DFT results

K2CaCdBi2 intermetallic (P-4m2)
functional: r2SCAN
formation enthalpy: -0.7 eV atom⁻¹

La2ZnSn intermetallic (Pmm2)
functional: WC
density of states within about 0.2 eV of the Fermi energy: 0.690 states/eV per atom
Fermi-surface average of vF: 2.822 10⁵ m/s

barium sulfide (BaS3) (Cmcm)
functional: LDA
formation enthalpy: -1.2 eV atom⁻¹

Al5As5GaSb (P3m1)
functional: HSE06
lattice parameter a: 4.064 Å
c-axis length: 20.09 Å
D_calc: 4.050 g cm⁻³
average nearest-neighbour interatomic distance: 2.481 Å
smallest first-neighbour distance of gallium: 2.473 Å
largest Ga–ligand distance in the first coordination shell: 2.485 Å

TaAlAg4 intermetallic (F-43m)
functional: PBEsol
B0: 133 GPa

VRu3 intermetallic (Pm-3m)
functional: TM
volume: 13 Å³ per atom

vanadium cadmium bromide (VCdBr4) (C2/m)
functional: r2SCAN+D3(BJ)
remark: without LO-TO splitting
highest-frequency Γ mode without LO–TO splitting: 233 cm^-1

SeTeZr (P-3m1)
functional: optB88-vdW
density of states within about 0.2 eV of the Fermi energy: 0.270 states/eV per atom

CaWS4 (I41/a)
functional: PBEsol
formation enthalpy: -0.9 eV atom⁻¹

tetragonal S2Si (I-42d), under +3.38% shear between [110] and [001]
functional: HSE06
computed band gap Eg: 4.2 eV

indium gallium aluminum nitride (InGaAl2N4) (C2/m), 2.5 GPa
functional: GW (G0W0@HSE06)
computed minimum direct band gap: 3.846 eV

Ag2SiTe4Zn (I-4)
functional: MS0
hole effective mass (harmonic mean over directions): 0.212 m_0

copper indium telluride (CuInTe2) (R3m)
functional: MS-B86bl
density of states within about 0.2 eV of the Fermi energy: 0.119 states/eV per atom

CNNb2W2 (I-4m2)
functional: PBEsol
intrinsic resistivity at 300 K: 21 μΩ-cm

Al2N4SiZn (I-42m)
functional: PET-MAD-S 1.6 (machine-learned potential)
lowest optical-branch frequency at the BZ center (negative for an imaginary mode): 220.8 cm^-1

barium yttrium oxide (Ba2Y2O5) (C2/m), -4.5% uniaxial deformation along [100], cell otherwise fixed
functional: PBEsol
ΔE vs. the undeformed cell: 18.62 meV per atom
applied uniaxial stress (σ > 0 for tension): -8.059 GPa